{"compound": "bare La₂O₃(0001) in its hexagonal polymorph", "system": "ordered monolayer of the sulfonic acid C8H18O3S (R-SO3H → RSO3* + H*, R = octyl, H* on a surface anion)", "method": "r2SCAN+rVV10 on rev-vdW-DF2 geometries", "remark": "not checked against measurements; a small difference, which magnifies errors; at one density or more, includes a rearrangement of the surface", "differential reaction energy per molecule from 2.99 to 3.74 molecules/nm² (negative = favorable) [eV]": -3.4, "differential reaction energy per molecule from 3.74 to 4.99 molecules/nm² (negative = favorable) [eV]": -0.9}